GaSr (Cmcm) by DFT (r2SCAN) => color coordinate L* 72, a* -3, CIELAB b* 3, C* 4
Rh4MgCu2S8 (R-3m) by DFT (r2SCAN) => electron eff. mass (ab plane) 0.63 mₑ, conduction-band effective mass along c 0.57 mₑ
C4H8N2OS (P2_1/c) by r2SCAN+rVV10 => mean net atomic charge of C from Bader analysis 0.56 e, mean net atomic charge of H from Bader analysis 0.21 e, mean net atomic charge of O from Bader analysis -1.25 e, mean net atomic charge of N from Bader analysis -1.32 e, mean net atomic charge of S from Bader analysis -0.05 e
Rh3Fe2Sr (P6/mmm) by DFT (r2SCAN) => computed energy gap 0.00 eV